Zr2CN [#99] by GGA-PBE → formation energy -1.38 eV per atom
Ba10InAl10Bi [Pmm2] by r2SCAN+SOC (remark: doubtful: it includes the strain energy of another functional's geometry) → formation energy -0.44 eV per atom
ordered PtSe1.5Te0.5 [#164] by r²SCAN (remark: doubtful: it includes the strain energy of another functional's geometry) → formation energy -0.41 eV per atom
TiNb3Mo2C3 [#156] by GGA-PBE → formation energy -0.46 eV per atom
YAlN2 [C2/m] by PET-OMAD-S (machine-learned potential) → formation energy -1.43 eV per atom
BaSr2MgGe2O8 [#164] by GGA-PBE → formation energy -2.45 eV per atom
Pb2HgS2Te [#156] by GGA-PBEsol → formation energy -0.30 eV per atom
SrLaNiO4 [#63] by GGA-PBEsol (remark: doubtful: it includes the strain energy of another functional's geometry) → formation energy -2.45 eV per atom
InGaNAs [#160] by MS2 (remark: doubtful: it includes the strain energy of another functional's geometry) → formation energy 0.21 eV per atom
In2AsSb [P4mm], started as P4mm by TPSS (remark: doubtful: it includes the strain energy of another functional's geometry) → formation energy 0.01 eV per atom
HfZrTi2Si4 [Pmmm] by PW91 (remark: doubtful: it includes the strain energy of another functional's geometry) → formation energy -0.47 eV per atom
Zr2VCN2 [#164] by revTPSS (remark: doubtful) → formation energy -1.25 eV per atom
LuTaO4 [I41md] by r²SCAN (remark: doubtful: it includes the strain energy of another functional's geometry) → formation energy -3.47 eV per atom
RbO [#189] by WC → formation energy -1.19 eV per atom; vs experimental value: Rb2O2 (Immm): formation enthalpy = -472 kJ/mol (298 K)
Zr4S2Se3Te3 [#156] by PET-OMat-S (machine-learned potential) (remark: doubtful: it includes the strain energy of another functional's geometry) → formation energy -1.08 eV per atom
Ga2InPAs2 [#119] by PET-OMat-S (machine-learned potential) → formation energy -0.29 eV per atom
AlInGa2O6 [P-3m1] by GGA-PBE → formation energy -1.90 eV per atom
WSi4C5 [#160] by r2SCAN+rVV10 (remark: doubtful: it includes the strain energy of another functional's geometry) → formation energy -0.10 eV per atom
Sn2Si3C4Ge [#156] by GGA-PBE (remark: doubtful: it includes the strain energy of another functional's geometry) → formation energy 0.19 eV per atom
HfNb3O8 [Immm] by LDA → formation energy -3.19 eV per atom
delta-Al3Ni2 [P-3m1] by r²SCAN (remark: doubtful: it includes the strain energy of another functional's geometry) → formation energy -0.64 eV per atom; vs experimental value: formation enthalpy = -67.5 kcal/mol (298 K)
CoCu2Pd3In6 [#10] by GGA-PBE → formation energy -0.24 eV per atom
Cs2NaGaF6 [#225] by GGA-PBEsol → formation energy -2.84 eV per atom
K3CrF6 [#225] by PBE+U → formation energy -3.10 eV per atom; vs experimental value: K3CrF6 (phase not stated): formation enthalpy = -2977 kJ/mol